Simulation summary

With transition-state theory on rev-vdW-DF2//r2SCAN+rVV10, we obtain for the reaction O-[C3H9Si]* + HfCp(NMe2)3 → O-Hf(C5H5)(NMe2)2* + [C3H9Si]NMe2 (HfCp(NMe2)3 = (cyclopentadienyl)tris(dimethylamido)hafnium) at a full inhibitor layer of (dimethylamino)trimethylsilane (bound by SiMe3(NMe2) + H* → SiC3H9* + C2H7N; 2.8 per nm²), less one molecule per cell, on amorphous SiO2 with 4.1 OH per 100 Å² of surface (A = 1.45 nm², P = 10 Pa) (remark: not checked against measurements; one patch of a glass that a learned potential made; the slab has a lower form; with estimated vibrations) a log10 of the net turnover frequency in s⁻¹ at 150 °C, neglecting competing reactions of -29.5, a log10 of the net turnover frequency in s⁻¹ at 250 °C, neglecting competing reactions of -24.6 and a log10 of the net turnover frequency in s⁻¹ at 350 °C, neglecting competing reactions of -21.3.
With transition-state theory on HSE06-D3(BJ)//r2SCAN+rVV10, we obtain for the reaction hexyne → C6H10* (in which the surface's Si-N bond parts; hexyne = 3-hexyne) on a-Si3N4 with 4.3 NH2/nm² and 4.3 NH/nm² (A = 1.16 nm², P = 10 Pa) (remark: r2SCAN+rVV10 missed its lab check on sticking probabilities; its edge-sharing tetrahedra may be unusually reactive; one patch of a glass that a learned potential made; the adsorbed and transition states count from slightly different forms of the surface; the reference surface relaxed to a lower form; the slab has a lower form; the surface rearranged as it relaxed; with estimated vibrations) a log10 of the net turnover frequency in s⁻¹ at 150 °C, neglecting competing reactions of -16.9, a log10 of the net turnover frequency in s⁻¹ at 250 °C, neglecting competing reactions of -13.9, a log10 of the net turnover frequency in s⁻¹ at 350 °C, neglecting competing reactions of -11.9 and a log10 of the net turnover frequency in s⁻¹ at 450 °C, neglecting competing reactions of -10.4.